Simulation summary

cesium tetragermanate (P6$_3$/m, no. 176)
functional: r²SCAN
basal-plane hole effective mass: 8.0 mₑ
hole effective mass along [001]: 1.7 mₑ

C$_{12}$H$_{14}$ClN$_5$O$_2$S (P$\bar{1}$, no. 2)
functional: r2SCAN+rVV10
effective mass of holes in a direction inclined at 16° to [111]: 5.1 mₑ
effective mass of holes in a direction inclined at 13° to [1$\bar{1}$0]: 13 mₑ
effective mass of holes in a direction inclined at 25° to [11$\bar{1}$]: 21 mₑ

FrSbO$_5$H$_4$ (P$\bar{1}$, no. 2)
functional: r²SCAN
effective mass of holes at 14° to the ab-plane normal: 11 mₑ
effective mass of holes in a direction inclined at 7° to [110]: 18 mₑ

zinc manganese oxide (Fddd, no. 70)
functional: r2SCAN+U
hole effective mass along [001]: 1.1 mₑ
m$_h$* along b: 2.9 mₑ
hole effective mass along a: 9.8 mₑ

Ba$_2$GeS$_5$ (Cm, no. 8)
functional: r2SCAN+rVV10
m$_h$* along b: 0.64 mₑ
valence-band hole effective mass at an angle of 10° to a: 1.1 mₑ
effective mass of holes at 10° to the ab-plane normal: 8.0 mₑ

TiRb$_2$CsF$_7$ (P4/mbm, no. 127)
functional: r²SCAN
hole effective mass along [001]: 0.80 mₑ

Ag$_2$K$_2$SiS$_4$ (Fddd, no. 70)
functional: r²SCAN
hole effective mass along [001]: 0.57 mₑ
m$_h$* along b: 2.2 mₑ
hole effective mass along a: 3.5 mₑ

Na$_2$HPO$_4$·H$_2$O (P$\bar{1}$, no. 2)
functional: r²SCAN
effective mass of holes in a direction inclined at 10° to [1$\bar{1}$0]: 22 mₑ
effective mass of holes at 19° to the ab-plane normal: 29 mₑ

lithium rubidium sulphate (P2$_1$/c, no. 14)
functional: r²SCAN
effective mass of holes at 16° to the c-axis: 22 mₑ

TlCO3 (#148)
functional: r²SCAN
basal-plane hole effective mass: 3.0 mₑ
hole effective mass along [001]: 3.2 mₑ

Y3ScC2Se2 (P3m1)
functional: r²SCAN
basal-plane hole effective mass: 0.39 mₑ
hole effective mass along [001]: 0.38 mₑ

TbFeO3 (Pnma)
functional: r2SCAN+U
hole effective mass along a: 2.4 mₑ
m$_h$* along b: 2.5 mₑ
hole effective mass along [001]: 2.6 mₑ

Ba2OTe (P4/nmm)
functional: r2SCAN+rVV10
basal-plane hole effective mass: 5.6 mₑ
hole effective mass along [001]: 0.37 mₑ

Sr$_3$Li$_4$As$_2$P$_2$ (Immm, no. 71)
functional: r²SCAN
m$_h$* along b: 0.22 mₑ
hole effective mass along a: 0.34 mₑ
hole effective mass along [001]: 1.9 mₑ

KN$_3$H$_8$ (C222$_1$, no. 20)
functional: r2SCAN+rVV10
m$_h$* along b: 2.4 mₑ
hole effective mass along [001]: 6.6 mₑ
hole effective mass along a: 44 mₑ

Ca3Cu2Ni(PO4)4 (P21)
functional: r2SCAN+U
m$_h$* along b: 1.8 mₑ

AlB$_{12}$C$_2$ (Cm, no. 8)
functional: r²SCAN
valence-band hole effective mass at an angle of 2° to a: 0.36 mₑ
m$_h$* along b: 0.56 mₑ
effective mass of holes at 2° to the ab-plane normal: 1.2 mₑ

RbMnScF6 (P312)
functional: r2SCAN+U
basal-plane hole effective mass: 22 mₑ

K$_5$NaS$_4$O$_{12}$Cl$_2$ (P4/mnc, no. 128)
functional: r²SCAN
basal-plane hole effective mass: 9.9 mₑ
hole effective mass along [001]: 33 mₑ

SrCa5P4 (C2/m)
functional: r2SCAN+rVV10
effective mass of holes at 2° to the c-axis: 0.36 mₑ
m$_h$* along b: 0.98 mₑ
effective mass of holes at 2° to the bc-plane normal: 7.7 mₑ

C10H6AgNO2 (C2/c)
functional: r2SCAN+rVV10
effective mass of holes in a direction inclined at 11° to [10$\bar{1}$]: 20 mₑ
m$_h$* along b: 39 mₑ

TiSi$_2$O$_6$ (C2/c, no. 15)
functional: r²SCAN
m$_h$* along b: 1.5 mₑ
hole effective mass along [001]: 2.3 mₑ
effective hole mass m$_h$ along the reciprocal axis a*: 29 mₑ

In2NpCl8 (C2/m)
functional: r2SCAN+rVV10
m$_h$* along b: 1.3 mₑ
hole effective mass along a: 2.2 mₑ

La$_3$SbN$_2$ (Pmmn, no. 59)
functional: r²SCAN
hole effective mass along a: 0.14 mₑ
hole effective mass along [001]: 0.46 mₑ
m$_h$* along b: 1.9 mₑ

Mg$_3$Sr$_2$F$_{10}$ (C2/m, no. 12)
functional: r²SCAN
m$_h$* along b: 13 mₑ
effective mass of holes at 2° to the c-axis: 14 mₑ

V$_4$Bi$_6$SrO$_{20}$ (P$\bar{1}$, no. 2)
functional: r²SCAN
effective mass of holes in a direction inclined at 2° to [101]: 1.9 mₑ
effective mass of holes in a direction inclined at 28° to [11$\bar{1}$]: 5.0 mₑ
hole effective mass at 26° from the normal to the ac plane: 14 mₑ

C$_{34}$H$_{30}$N$_4$S$_2$ (P$\bar{1}$, no. 2)
functional: r2SCAN+rVV10
hole effective mass along a: 1.8 mₑ

PtAg$_3$F$_7$ (Cm, no. 8)
functional: r²SCAN
hole effective mass along [001]: 3.0 mₑ
effective hole mass m$_h$ along the reciprocal axis a*: 40 mₑ

ScTl$_2$KCl$_6$ (R$\bar{3}$, no. 148)
functional: r2SCAN+rVV10
basal-plane hole effective mass: 3.7 mₑ
hole effective mass along [001]: 3.5 mₑ

Na$_3$CO$_3$F (R$\bar{3}$c, no. 167)
functional: r²SCAN
basal-plane hole effective mass: 6.5 mₑ
hole effective mass along [001]: 7.5 mₑ

C16H8F2N2O2 (P21/c)
functional: r2SCAN+rVV10
hole effective mass along a: 2.6 mₑ
m$_h$* along b: 3.9 mₑ

Ba3Ta2Se9 (P21/c)
functional: r2SCAN+rVV10
effective mass of holes at 3° to the bc-plane normal: 0.78 mₑ
m$_h$* along b: 1.5 mₑ
effective mass of holes at 3° to the c-axis: 3.3 mₑ